Simulation summary

- the gas-phase reaction SnMe2(NMe2)2 → SnMe(NMe2)2 + Me: a collision-limit estimate on ωB97M(2)//PBE0-D3(BJ) (remark: not checked against measurements) log10 of an upper bound on the high-pressure rate constant in s⁻¹ (200 °C) -12.3, log10 of an upper bound on the high-pressure rate constant in s⁻¹ (300 °C) -6.9, log10 of an upper bound on the high-pressure rate constant in s⁻¹ (400 °C) -3.1
- amorphous Ga-Zn oxide (Ga:Zn = 1:1), O atom (bonded to 2 Ga and 1 Zn; 2.91 Å from the defect) at an O vacancy holding one H (charge -1; as H on metal; the missing O was bonded to 2 Ga and 1 Zn; nearest metals Ga at 1.9 Å, Zn at 1.9 Å, Ga at 2.4 Å, Zn at 3.2 Å and Ga at 3.3 Å): LAK on r2SCAN geometries (remark: such values missed their lab check; a learned potential made the glass; metals trap two of the electrons, and in HSE06 such forms are almost never as stable as charge +1) quadrupole coupling C_Q of ¹⁷O 5.50 MHz
- V_O near the a-Al2O3/a-InGaZnO4 interface, distance to interface 2 = 1.6 Å, in a-InGaZnO4, nearest neighbors 2 × In, 2 × Zn: HISS (remark: one site in one model; a metastable level in HSE06; the glass itself may hold the carrier; includes a wider rearrangement of the stack; the same calculation in HSE06 missed its lab check) transition level above valence band of amorphous InGaZnO4 (+1/0) 2.81 eV
- indium gallium zinc oxide (R3m), H_O defect, defects of charge +1 on oxygen sites surrounded by 1 Ga and 3 Zn, ordered structural model, phonon scattering by carriers ignored, mean over crystal directions: PBEsol (partly with r2SCAN force constants) + T-matrix and Boltzmann transport (remark: the same calculation in r2SCAN missed its lab check on dopants that give free carriers; the defect's scattering is probably a little low; the real, disordered material conducts heat much less well) threshold defect concentration (lowering the lattice thermal conductivity at 300 K by 10%) 4.6e+19 cm⁻³
- 2H-MoSe2 (P63/mmc) with Nb on 12.5% of the Mo sites (2.0×10²¹ cm⁻³), bulk layered crystal, periodic array of neutral dopants, at the undoped r2SCAN+rVV10 lattice, no spin-orbit coupling: r2SCAN on r2SCAN+rVV10 geometries (remark: not checked against measurements) energy of the conduction valley at 0.25 of the way from K to H relative to the band edge (undoped host) 0.179 eV, change on doping in the energy of the conduction valley at 0.25 of the way from K to H relative to the band edge 0.032 eV, depth of the valence valley at K below the valence band edge (undoped host) 0.323 eV, change on doping in the depth of the valence valley at K below the valence band edge 0.047 eV
- 1T-SnS2 (monolayer, free-standing), defect: N adatom: r2SCAN+rVV10+SOC (remark: the same atoms are lower as another defect; such values missed their lab check) transition level above valence band (0/-1) 1.66 eV, transition level below conduction band (0/-1) 0.30 eV, transition level relative to the vacuum level (0/-1) -5.45 eV
- AuScGe (P63mc), cell and coordinates from the r²SCAN meta-GGA: PBEsol + Boltzmann transport with a constant relaxation time (remark: the same calculation in r2SCAN missed its lab check on Hall coefficients for a constant mean free path; a component's sign depends on the scattering that is assumed) ordinary weak-field Hall coefficient at 295 K (negative if electron-like) (field along a) 107 ×10⁻¹⁰ m³/C, ordinary weak-field Hall coefficient at 295 K (negative if electron-like) (field along c) 182 ×10⁻¹⁰ m³/C, ordinary weak-field Hall coefficient at 295 K (negative if electron-like) (averaged over directions) 132 ×10⁻¹⁰ m³/C
- amorphous In-Ga-Zn-O (In:Ga:Zn = 1:2:1), Ga atom (with a share of the trapped electrons; neighbours O at 1.86, 1.87 and 1.91 Å; nearest metal Zn at 2.70 Å; 1.61 Å from the defect) at an O vacancy (charge 0; the missing O was bonded to 2 Ga and 1 Zn; nearest metals Zn at 1.6 Å, Ga at 1.6 Å, Ga at 1.6 Å, Ga at 3.1 Å and Ga at 3.3 Å): HSE06 ΔSCF on r2SCAN geometries (remark: not checked against measurements; a learned potential made the glass) core-level Ga 2p binding-energy shift (relative to its element's mean in the defect-free film) 0.08 eV
- 5-layer stack of WS2 in AbA BcB CaC BcB CbC stacking, site letters run upward through the stack, cations lowercase and anions uppercase: optB86b-vdW (remark: not checked against measurements) spacing between the facing atomic planes of layers 1 and 2 (from the bottom) 3.067 Å, spacing between the facing atomic planes of layers 2 and 3 (from the bottom) 3.066 Å, spacing between the facing atomic planes of layers 3 and 4 (from the bottom) 3.067 Å, spacing between the facing atomic planes of layers 4 and 5 (from the bottom) 3.076 Å
- O-for-S substitution in a freestanding 1T-phase ZrS2 monolayer: HSE06 (remark: a lower bound, as the guest's own compounds aren't counted; not checked against measurements) formation energy when neutral (Zr-rich, with O from O2 gas) -4.93 eV, formation energy when neutral (S-rich, with O from O2 gas) -2.28 eV
- indium nitride (P63mc), Zn solute atom at an In lattice site near the I2 SF on (0001), net charge -1 e: HSE06 on r2SCAN geometries (remark: not checked against measurements) segregation energy (on the site nearest the fault plane, negative if bound, from the side of the polar fault on which the guest's energy is lower) 0.090 eV, segregation energy (on the lowest site near the fault, negative if bound, from the side of the polar fault on which the guest's energy is lower) -0.003 eV
- InP (F-43m) at 6.25% Be occupancy of the In site (1.2×10²¹ Be atoms per cm³), periodic impurity array (q = 0), undoped r2SCAN+rVV10 latt. params., w/o SOC: r2SCAN (remark: not checked against measurements) Fermi level below the valence band edge (undoped host with as many holes in jellium) 0.271 eV
- freestanding ZrO2 membrane with (011) faces and 8 cation layers, derived from the polar oIII polymorph (Pca2_1), polarization along c, 1 OH⁻ adsorbed on the positive surface and 1 H⁺ on the negative surface per 38 Å² cell: r2SCAN+rVV10 (remark: not checked against measurements) mean bond length in cation layer 1 (counted from the polarization's positive face) 2.092 Å, mean bond length in cation layer 2 (counted from the polarization's positive face) 2.143 Å, mean bond length in cation layer 3 (counted from the polarization's positive face) 2.152 Å, mean bond length in cation layer 4 (counted from the polarization's positive face) 2.149 Å, mean bond length in cation layer 5 (counted from the polarization's positive face) 2.147 Å, mean bond length in cation layer 6 (counted from the polarization's positive face) 2.146 Å
- Cl-covered Ge(001)-2×1, reaction SiH4(g) + Cl* → SiH3* + HCl(g) (exchange with a surface group; the two bonds swap partners) at a surface Ge atom, 2.56 nm² cell: transition-state theory on r2SCAN+rVV10 (remark: not checked against measurements) log10 of the rate of crossing the barrier in s⁻¹ (from the gas at 1 Torr, per free site, 300 °C) -9.0, log10 of the rate of crossing the barrier in s⁻¹ (from the gas at 1 Torr, per free site, 400 °C) -7.2, log10 of the rate of crossing the barrier in s⁻¹ (from the gas at 1 Torr, per free site, 500 °C) -5.8
- Al–Ar pair (neutral atoms, isolated), lowest state found, a positive value means Ar is the positive end of the dipole: scalar-relativistic r2SCAN dipole moment (0.4 Å apart) -0.92 D, dipole moment (0.45 Å apart) -0.52 D, dipole moment (0.5 Å apart) -0.74 D, dipole moment (0.6 Å apart) 1.89 D, dipole moment (0.7 Å apart) 2.51 D, dipole moment (0.8 Å apart) 2.89 D
- 4H-silicon carbide, C_Si-O_C, 4H polytype, 0 charge state, Si site with 4 C neighbors at 1.88–1.89 Å and C site with 4 Si neighbors at 1.88–1.90 Å: r2SCAN Bader charge of C (one atom 4.3 Å from the defect's centre) -2.76 e
- (2×2)-O/Ru(0001) (0.25 ML, hcp hollow), Cl atom (bonded to 3 Ru of the surface) of the adsorbed product of the step MoO2Cl2 → MoO2Cl* + Cl*, adsorbed at an areal density of 0.99/nm²: RPBE ΔSCF on r2SCAN+rVV10 geometries (remark: its lab check passed, but had no case like this; the product may have lower forms) core-level Cl 2p3/2 binding energy (from the Fermi level, calibrated to one measured line) 198.63 eV
- model 3 of the SiO2/Si(001) interface, Si dangling bond (backed by three Si) (charge -1; 0.6 Å into the Si from the interface; nearest its centre are Si at 0.0 Å, Si at 2.4 Å and Si at 2.4 Å) in a stack: PBEsol on HSE06 geometries (remark: atoms' shifts narrowly missed their lab check; one small model of the interface) initial-state Si 2p binding-energy shift caused by the defect (one atom 0.0 Å from the defect's centre) -1.00 eV, initial-state Si 2p binding-energy shift caused by the defect (one atom 2.4 Å from the defect's centre, the lower in value of 2 sorts there) -0.55 eV, initial-state Si 2p binding-energy shift caused by the defect (mean over 2 atoms 2.4 Å from the defect's centre, the higher in value of 2 sorts there) -0.47 eV, initial-state O 1s binding-energy shift caused by the defect (one atom 3.2 Å from the defect's centre) -0.31 eV, initial-state O 1s binding-energy shift caused by the defect (one atom 3.3 Å from the defect's centre) -0.49 eV, initial-state O 1s binding-energy shift caused by the defect (one atom 3.5 Å from the defect's centre) -0.31 eV
- chd adsorbed on Cu(111), chd: 1,3-cyclohexadiene: RPBE//rev-vdW-DF2 (remark: the same calculation in rev-vdW-DF2 missed its lab check) adsorption energy (negative if bound) 0.54 eV, formation energy (against CH4(g) and H2(g)) 7.80 eV
- Sr–Re pair (neutral atoms, isolated), lowest-energy electronic solution found, vs. two non-interacting atoms: scalar-relativistic r2SCAN (remark: not checked against measurements; lacks spin-orbit coupling, which matters here) interaction energy (1.8 Å apart) 5.428 eV, interaction energy (2 Å apart) 1.573 eV, interaction energy (2.2 Å apart) 0.080 eV, interaction energy (2.4 Å apart) -0.498 eV, interaction energy (2.6 Å apart) -0.609 eV
- clean (111) facet of Pt, tetrakis(dimethylamido)hafnium adsorbed on a full inhibitor layer of ethanol (bound by EtOH → C2H5O* + ½ H2; 4.2 per nm²), 1.67 nm² slab cell, gas phase at 10 Pa: transition-state theory on r2SCAN+rVV10 (remark: not checked against measurements; the reference layer relaxed to a lower form; with estimated vibrations) log10 of the equilibrium fractional coverage by the intact molecule, ignoring reactions (250 °C) -12.6
- indium arsenide, Sb_As defect: DD-RSH-CAM (remark: this method missed its lab check) only stable charge 0.00 e
- elementary step cyclo[C(CHCH2)CHCHCHCHCH]* + O* -> cyclo[C(CHCH)CHCHCHCHCH]* + OH* on the Mo(321) surface: harmonic transition-state theory on optB88-vdW//rev-vdW-DF2 (remark: the same calculation in rev-vdW-DF2 missed its lab check on barriers) log10 of the forward rate constant in s⁻¹ (200 °C, per site at unit coverages) -2.1, log10 of the forward rate constant in s⁻¹ (300 °C, per site at unit coverages) 0.6, log10 of the forward rate constant in s⁻¹ (400 °C, per site at unit coverages) 2.4, log10 of the backward rate constant in s⁻¹ (300 °C, per site at unit coverages) 4.8
- amorphous In-Ga-Zn oxide (In:Ga:Zn = 5:1:6), Zn atom (bonded to 4 O at 1.87 to 2.11 Å), defect-free, quenched sample 3: r2SCAN with semicore states (remark: such values missed their lab check; a learned potential made the glass) quadrupole coupling C_Q of ⁶⁷Zn -20.8 MHz